compound, case, theory, remark, result
CH₂CNCH* dissociation to CHCNCH* + H* at the (111) surface of iridium, -, harmonic transition-state theory on optB88-vdW//rev-vdW-DF2, the same calculation in rev-vdW-DF2 missed its lab check on barriers, "log10 of the rate constant of the forward reaction in s⁻¹ at 200 °C 8.6; log10 of the rate constant of the forward reaction in s⁻¹ at 300 °C 9.4; log10 of the rate constant of the forward reaction in s⁻¹ at 400 °C 9.9; log10 k_b (s⁻¹ per site, unit coverages) at 300 °C 7.0"
transformation of surface-bound Ta(NH₂)I₄ into surface-bound Ta(HI)(NH)I₃ on the nitrogen-terminated (10-11) face of epsilon-TaN, -, harmonic transition-state theory on r2SCAN+rVV10//rev-vdW-DF2, "the same calculation in rev-vdW-DF2 missed its lab check on barriers; the barrier may be far too high, as the path may not begin at the reactant's lowest pose; only an estimate, as no saddle converged; a reactant or product has no intact minimum", log10 of the rate constant of the forward reaction in s⁻¹ at 200 °C -19.9; log10 of the rate constant of the forward reaction in s⁻¹ at 300 °C -13.9; log10 of the rate constant of the forward reaction in s⁻¹ at 400 °C -9.7
the reaction CH3CHCHC* → CH2CHCHC* + H* on Co/Si-terminated CoSi(100), -, harmonic transition-state theory on RPBE//rev-vdW-DF2, -, "log10 of the rate constant of the forward reaction in s⁻¹ at 200 °C 0.4; log10 of the rate constant of the forward reaction in s⁻¹ at 300 °C 2.5; log10 of the rate constant of the forward reaction in s⁻¹ at 400 °C 4.0; log10 k_b (s⁻¹ per site, unit coverages) at 300 °C 6.9"
AlI₄(a) → AlI₃(a) + I(a) on Al₃Sc(111)-Al/Sc, -, harmonic transition-state theory on RPBE//rev-vdW-DF2, further bonds break past the saddle, "log10 of the rate constant of the forward reaction in s⁻¹ at 200 °C 9.4; log10 of the rate constant of the forward reaction in s⁻¹ at 300 °C 9.9; log10 of the rate constant of the forward reaction in s⁻¹ at 400 °C 10.3; log10 k_b (s⁻¹ per site, unit coverages) at 300 °C 2.2"
BH₂N(C(CH₃)(NCH₃))(CH₃)* → Me-amd* + BH₂* on the Rh(111) surface, "Me-amd: N,N'-dimethylacetamidinate", harmonic transition-state theory on optB88-vdW//rev-vdW-DF2, the same calculation in rev-vdW-DF2 missed its lab check on barriers, "log10 of the rate constant of the forward reaction in s⁻¹ at 200 °C 5.8; log10 of the rate constant of the forward reaction in s⁻¹ at 300 °C 7.2; log10 of the rate constant of the forward reaction in s⁻¹ at 400 °C 8.1; log10 k_b (s⁻¹ per site, unit coverages) at 300 °C 8.5; base-10 logarithm of the reactive sticking coefficient at 300 °C 0.0"
SiF₃(a) → SiF₂(a) + F(a) on the Si-terminated (112) face of the tetragonal polymorph of MoSi₂, -, harmonic transition-state theory on r2SCAN+rVV10//rev-vdW-DF2, the same calculation in rev-vdW-DF2 missed its lab check on barriers, "log10 of the rate constant of the forward reaction in s⁻¹ at 200 °C 7.9; log10 of the rate constant of the forward reaction in s⁻¹ at 300 °C 8.7; log10 of the rate constant of the forward reaction in s⁻¹ at 400 °C 9.2; log10 k_b (s⁻¹ per site, unit coverages) at 300 °C 8.6"
the reaction HCOOH* → HCO* + OH* on W(110), -, harmonic transition-state theory on r2SCAN+rVV10//rev-vdW-DF2, the same calculation in rev-vdW-DF2 missed its lab check on barriers, "log10 of the rate constant of the forward reaction in s⁻¹ at 200 °C 10.8; log10 of the rate constant of the forward reaction in s⁻¹ at 300 °C 11.3; log10 of the rate constant of the forward reaction in s⁻¹ at 400 °C 11.6; log10 k_b (s⁻¹ per site, unit coverages) at 300 °C -4.2; base-10 logarithm of the reactive sticking coefficient at 300 °C 0.0"
HCOOH(ads) → HCOO(ads) + H(ads) on Mo(110) at a CH₂CHCH₂ precoverage of 2.7 nm⁻², slab area 1.12 × 10⁻¹⁴ cm² per cell, harmonic transition-state theory on r2SCAN+rVV10//rev-vdW-DF2, "the same calculation in rev-vdW-DF2 missed its lab check on clean surfaces' barriers; the barrier may be too high, as the path starts above the reactants' lowest state", "log10 of the rate constant of the forward reaction in s⁻¹ at 200 °C 8.7; log10 of the rate constant of the forward reaction in s⁻¹ at 300 °C 9.7; log10 of the rate constant of the forward reaction in s⁻¹ at 400 °C 10.3; log10 k_b (s⁻¹ per site, unit coverages) at 300 °C -5.6"
reaction BBB* → B2* + B* on Ru/Si-terminated CsCl-type RuSi(110), -, harmonic transition-state theory on RPBE//rev-vdW-DF2, the surface itself rearranges; the saddle has no imaginary mode on a rigid slab, log10 of the rate constant of the forward reaction in s⁻¹ at 200 °C 0.4; log10 of the rate constant of the forward reaction in s⁻¹ at 300 °C 2.7; log10 of the rate constant of the forward reaction in s⁻¹ at 400 °C 4.3
the reaction B2* → 2 B* on Si-terminated C54-TiSi2(111), -, harmonic transition-state theory on rev-vdW-DF2, "this method missed its lab check on barriers; the saddle has no imaginary mode on a rigid slab; the surface itself rearranges; the barrier may be too low, as DFT didn't follow the whole path", log10 of the rate constant of the forward reaction in s⁻¹ at 200 °C -3.4; log10 of the rate constant of the forward reaction in s⁻¹ at 300 °C -0.5; log10 of the rate constant of the forward reaction in s⁻¹ at 400 °C 1.5
CH₂CHCH* → CHCHCH* + H* on the Al-terminated θ-CuAl₂(001) surface, -, harmonic transition-state theory on r2SCAN+rVV10//rev-vdW-DF2, the same calculation in rev-vdW-DF2 missed its lab check on barriers, "log10 of the rate constant of the forward reaction in s⁻¹ at 200 °C 0.1; log10 of the rate constant of the forward reaction in s⁻¹ at 300 °C 2.3; log10 of the rate constant of the forward reaction in s⁻¹ at 400 °C 3.9; log10 k_b (s⁻¹ per site, unit coverages) at 300 °C 5.6"
the reaction O2* → 2 O* on Ru(0001) precovered with 11.8 O per nm², 1.02 nm² cell, harmonic transition-state theory on r2SCAN+rVV10//rev-vdW-DF2, the same calculation in rev-vdW-DF2 missed its lab check on clean surfaces' barriers, "log10 of the rate constant of the forward reaction in s⁻¹ at 200 °C 10.6; log10 of the rate constant of the forward reaction in s⁻¹ at 300 °C 11.0; log10 of the rate constant of the forward reaction in s⁻¹ at 400 °C 11.3; log10 k_b (s⁻¹ per site, unit coverages) at 300 °C -13.5"